The point defect Al_Ga (site 3 of 4) in ordered GaSe0.25S0.75 in No. 187 (1 in 32) was studied in DD-r2SCANH, where its theoretical widest gap near the Fermi level equals 2.572 eV and its theoretical gap between filled and empty levels equals 2.572 eV.

BeCs4P2 in No. 166 was studied in hybrid DFT (HSE06), where its volume equals 40.9 Å³ per atom.

Hg2Zn6Se5STe2 in P1 (close pair) was studied in SCAN0, where its theoretical widest gap near the Fermi level equals 1.914 eV and its theoretical gap between filled and empty levels equals 1.914 eV.

Within DFT (r2SCAN), Hf3Zr3VBi2 in P31m (remark: doubtful: the average over energy may be far from the value at the Fermi level itself, and can even change the other way) is found to have a density of states within about 0.4 eV of the Fermi level of 0.755 states/eV per atom.

AlMo2TiC2 MAX phase was studied in PET-OMat-S (machine-learned potential), where its energy of formation equals -0.50 eV per atom.

CoMnTiGe (110) in No. 216 (6.1 Å film) was studied in optPBE-vdW (remark: doubtful: it includes the strain energy of another functional's geometry), where its surface energy equals 2.04 J/m².

Within DFT (r2SCAN), the point defect K_Ba in Sn3Au4Ba2Sb in No. 21 (1 in 6) (remark: doubtful: it includes the strain energy of another functional's geometry) is found to have a substitution energy of 1.70 eV.

Within DFT (r2SCAN), InAl2As3 in Cc is found to have a lattice constant a of 7.116 Å, a lattice constant b of 12.35 Å and a lattice constant c of 7.106 Å.